DFT results

Crystal & Space group & Case & Theory & Density of states within about 0.2 eV of the Fermi energy [states/eV per atom] & E(ε) − E(0) [meV/atom] & Average in-plane stress (tensile positive) [GPa] \\
\hline
Sr2HfNbO6 & I4/m & biaxial ε_∥ = -2.25%, (100) plane & r²SCAN & 0.242 & 15.29 & -8.255 \\